* one Si atom on free-standing monolayer 1H-MoS$_{2}$ with two S vacancies, one in each face and as close as they can be: HSE06-D3(BJ) on r2SCAN+rVV10 geometries (remark: r2SCAN+rVV10 missed the one such barrier measured; bonds of the sheet break open; only between two bound sites, not for getting free; assumes that the spin changes freely; partly strain, at r2SCAN+rVV10's lattice constant) barrier to cross the sheet from the site where it first adsorbs 2.39 eV
* one Si atom on free-standing graphene with a 21.8° tilt boundary of pentagons and heptagons: HSE06-D3(BJ) on r2SCAN+rVV10 geometries (remark: r2SCAN+rVV10 missed the one such barrier measured; bonds of the sheet break open; a lower site may be missing; the atom probably desorbs more easily than it passes; partly strain, at r2SCAN+rVV10's lattice constant) barrier to cross the sheet from the site where it first adsorbs 4.31 eV
* individual Ga atom on a free-standing 1H-WSe$_{2}$ monolayer in which O occupies one Se site of the upper Se plane: rev-vdW-DF2 on r2SCAN+rVV10 geometries (remark: not checked against measurements) ΔE‡ for downward passage through the sheet, relative to the landing site on the upper face 3.96 eV, out-of-plane diffusion barrier across the sheet from the bottom side, from the landing site 3.51 eV
* one Ca atom on free-standing monolayer 1H-MoTe2 with O in place of one Te of the upper face: rev-vdW-DF2 on r2SCAN+rVV10 geometries (remark: not checked against measurements) ΔE‡ for downward passage through the sheet, relative to the landing site on the upper face 3.42 eV, out-of-plane diffusion barrier across the sheet from the bottom side, from the landing site 1.92 eV
* one Ca atom on free-standing monolayer 1H-MoS2 with Re in place of one Mo: HSE06+rVV10 on r2SCAN+rVV10 geometries (remark: not checked against measurements) activation energy for penetration of the sheet from the site where it lands 5.43 eV
* single Sr atom on freestanding 1H-MoSe$_{2}$ monolayer with an Se divacancy formed by removing the top and bottom Se atoms of one column: rev-vdW-DF2 on r2SCAN+rVV10 geometries (remark: not checked against measurements; assumes that the spin changes freely) activation energy for penetration of the sheet from the site where it lands 4.49 eV
* one Mg atom on suspended single-layer 1H-WSe$_{2}$ with a pair of neighbouring V_Se in the upper face: HSE06+rVV10 on r2SCAN+rVV10 geometries (remark: not checked against measurements; assumes that the spin changes freely) ΔE‡ for downward passage through the sheet, relative to the landing site on the upper face 3.77 eV, out-of-plane diffusion barrier across the sheet from the bottom side, from the landing site 2.45 eV
* isolated Zn atom on defective free-standing ML 1H-MoTe$_{2}$ (one V_Te, upper Te sublayer): rev-vdW-DF2 on r2SCAN+rVV10 geometries (remark: not checked against measurements; assumes that the spin changes freely) ΔE‡ for downward passage through the sheet, relative to the landing site on the upper face 2.77 eV, out-of-plane diffusion barrier across the sheet from the bottom side, from the landing site 1.66 eV
* one Zr atom on free-standing monolayer 1H-MoSe2 with a vacancy of one Mo and all its six Se neighbours: r2SCAN+rVV10 (remark: not checked against measurements; the empty opening is metastable; a trap on the path costs more to leave; leaving the opening costs more) activation energy for penetration of the sheet from the site where it lands 0.00 eV
* one Cd atom on free-standing monolayer 1T-PtS2 with one S vacancy in the upper face: r2SCAN+rVV10 (remark: not checked against measurements; assumes that the spin changes freely) ΔE‡ for downward passage through the sheet, relative to the landing site on the upper face 2.20 eV, out-of-plane diffusion barrier across the sheet from the bottom side, from the landing site 1.30 eV
* individual Ca atom on a free-standing 1H-MoSe$_{2}$ monolayer in which O occupies one Se site of the upper Se plane: rev-vdW-DF2 on r2SCAN+rVV10 geometries (remark: not checked against measurements; assumes that the spin changes freely) ΔE‡ for downward passage through the sheet, relative to the landing site on the upper face 4.11 eV, out-of-plane diffusion barrier across the sheet from the bottom side, from the landing site 3.24 eV, energy barrier for passing through the monolayer from its lowest-energy site 4.31 eV
* one Re atom on a free-standing h-BN sheet, one layer thick, with a 21.8° grain boundary built from 5-7 dislocation cores with N-N bonds: RPBE on r2SCAN+rVV10 geometries (remark: not checked against measurements; the saddle is unconfirmed; a trap on the path costs more to leave; from below, a trap on the path costs more to leave; assumes that the spin changes freely) ΔE‡ for downward passage through the sheet, relative to the landing site on the upper face 1.09 eV, out-of-plane diffusion barrier across the sheet from the bottom side, from the landing site 0.97 eV
* one In atom on free-standing monolayer 1H-MoS$_{2}$ with one S vacancy in the top face, under 2% biaxial tensile strain: HSE06+rVV10 on r2SCAN+rVV10 geometries (remark: not checked against measurements; the top is a crossing of two electronic states) ΔE‡ for downward passage through the sheet, relative to the landing site on the upper face 5.32 eV, out-of-plane diffusion barrier across the sheet from the bottom side, from the landing site 4.95 eV
* one Sc atom on free-standing monolayer 1T-ZrS2 with two S vacancies, one in each face and as close as they can be: r2SCAN+rVV10 (remark: not checked against measurements; may not be converged; the empty opening is metastable; a trap on the path costs more to leave; the highest hop lies on one face, not in the crossing) activation energy for penetration of the sheet from the site where it lands 1.07 eV
* one Mn adatom on freestanding perfect 1H-WSe$_{2}$ monolayer with the in-plane lattice expanded by 6% biaxially: HSE06+rVV10 on r2SCAN+rVV10 geometries (remark: not checked against measurements; a trap on the path costs more to leave; assumes that the spin changes freely) activation energy for penetration of the sheet from the site where it lands 0.62 eV
* single Pb atom on S-deficient freestanding monolayer GaS, one S atom removed from the top surface: rev-vdW-DF2 on r2SCAN+rVV10 geometries (remark: not checked against measurements; assumes that the spin changes freely) ΔE‡ for downward passage through the sheet, relative to the landing site on the upper face 2.57 eV, out-of-plane diffusion barrier across the sheet from the bottom side, from the landing site 1.53 eV